DFT results

formula & space group & system & functional & remark & result \\
\hline
Nb2W & I4/mmm & (001) surface, 4.9 Å film & SG4 & - & electron work function 3.50 eV \\
ZrTaNbMoS8 & Pmm2 & - & optB86b-vdW & doubtful: a missing or small moment may come from starting with too little spin, or none & DOS within ~0.4 eV of EF 0.534 states/eV per atom; maximum atom-resolved spin moment 0.000 Bohr magnetons \\
PdAuIn2 & Fm-3m & (110) surface, film thickness 7.0 Å & r²SCAN & - & surface energy σ 0.59 J m-2 \\
Sc2CF2 & P-3m1 & sheet, 4 layers & r2SCAN+rVV10 & - & ionization potential (IP) 5.16 eV \\
Be2SeTe & I-42d & - & GGA-PBEsol & - & computed maximum gap around the Fermi energy 2.045 eV; computed HOMO-LUMO gap 2.045 eV \\
GeBi2Te4 & R-3m & P_Te (3-fold site), 1 in every 16 substituted & r2SCAN+rVV10 & - & unit-cell edge length a 4.288 angstrom; lattice parameter c 41.62 angstrom; average distance from the impurity site to the 3 nearest atoms 2.720 angstrom; change in cell volume per atom -2.982 % \\
TaWMo3 & Cm & (010) surface, 4.5 Å film & r²SCAN & - & electron work function 4.49 eV \\
Sc4InGaN2 & P-6m2 & (11-20) surface, film thickness 6.4 Å & DFT-LDA & - & computed E_gap 0.00 eV \\
rhombohedral MoB2 & - & Hf_Mo, 1 in every 8 substituted & r²SCAN & - & unit-cell edge length a 3.022 angstrom; lattice parameter c 21.14 angstrom; average distance from the impurity site to the 10 nearest atoms 2.394 angstrom; change in cell volume per atom 1.907 % \\
AgCu3 & P4/nmm & (100) surface, film thickness 8.2 Å & r²SCAN & - & electron work function 4.36 eV \\
Rh3Co13 & P-6m2 & Mn substituting for Rh (site 1 of 2), 1 in 9 & MACE-MPA-0 (machine-learned potential) & - & substitutional energy 0.00 eV \\
AlIn2Se3 & P1 & - & rev-vdW-DF2 & - & V/N 28.2 Å³ per atom \\